When a (0001) slab of Ge4As2Te7 (No. 166) (Te-terminated, with As beneath) is calculated with r²SCAN+rVV10, the cleavage energy E_cl is 20.4 meV/Å^2 and the direction-averaged surface stress (tensile positive) is 0.3 N/m.
When the (010) surface of NiC6N2H4Br2 (Pmc21) (ending in H (out of HBr) over C (out of 3 C), H, H, 2 C (out of 3 C), Br (out of HBr) and CN) is calculated with r²SCAN+rVV10, the cleavage energy E_cl is 21.9 meV/Å^2, the depth of empty surface states below the conduction band minimum is 0.57 eV and the direction-averaged surface stress (tensile positive) is -0.1 N/m.
We ran r²SCAN+rVV10 on a (0001) slab of Mo2Ta2O11 (No. 166) (O-terminated, with Mo beneath) and found that its cleavage energy E_cl is 32.5 meV/Å^2 and its direction-averaged surface stress (tensile positive) is -0.4 N/m.
When the (100) surface of NiBi2 (C2/m) (ending in Bi over Bi and Ni) is calculated with DFT-r2SCAN, the cleavage energy E_cl is 23.0 meV/Å^2 and the direction-averaged surface stress (tensile positive) is 0.3 N/m.
When a (01-1) slab of CrPd2O6 (No. 2) (terminated by 3 O, with Pd2Cr beneath) is calculated with r²SCAN+rVV10, the cleavage energy E_cl is 27.1 meV/Å^2 and the direction-averaged surface stress (tensile positive) is 0.3 N/m.
We ran r²SCAN+rVV10 on a (0001) slab of InGeS3 (No. 162) (terminated by 3 S, with Ge beneath) and found that its cleavage energy E_cl is 16.9 meV/Å^2 and its direction-averaged surface stress (tensile positive) is 0.0 N/m.
When a (001) slab of ZrIn2F6 (No. 12) (In-terminated, with 2 F beneath) is calculated with r²SCAN+rVV10, the cleavage energy E_cl is 15.0 meV/Å^2 and the direction-averaged surface stress (tensile positive) is 0.0 N/m.
When a (0001) slab of Bi2S3 (No. 166) (S-terminated, with Bi beneath) is calculated with r²SCAN+rVV10, the cleavage energy E_cl is 17.9 meV/Å^2 and the direction-averaged surface stress (tensile positive) is 0.1 N/m.
When a (001) slab of anorpiment (As2S3) (S-terminated, with As, S, As, S and S beneath) is calculated with r²SCAN+rVV10, the cleavage energy E_cl is 19.3 meV/Å^2 and the direction-averaged surface stress (tensile positive) is 0.0 N/m.
When the (0001) surface of CoBr2 (P-3m1) (ending in Br over Co) is calculated with r²SCAN+U+rVV10, the cleavage energy E_cl is 15.0 meV/Å^2 and the direction-averaged surface stress (tensile positive) is 0.0 N/m.
When the (0001) surface of Pt2Se3 (R-3m) (ending in Se over Pt, Se and Se) is calculated with r²SCAN+rVV10, the cleavage energy E_cl is 27.8 meV/Å^2 and the direction-averaged surface stress (tensile positive) is 0.7 N/m.
We ran r²SCAN+rVV10 on a (0001) slab of BN (No. 194) (BN-terminated, with BN beneath) and found that its cleavage energy E_cl is 20.0 meV/Å^2 and its direction-averaged surface stress (tensile positive) is 0.0 N/m.
We ran r²SCAN+rVV10 on a (0001) slab of Y4N3 (No. 166) (Y-terminated, with N beneath) and found that its cleavage energy E_cl is 177.5 meV/Å^2 and its direction-averaged surface stress (tensile positive) is 0.9 N/m.
We ran r²SCAN+rVV10 on the (0001) surface of Sr2N (R-3m) (ending in Sr over N) and found that its cleavage energy E_cl is 57.7 meV/Å^2 and its direction-averaged surface stress (tensile positive) is -0.2 N/m.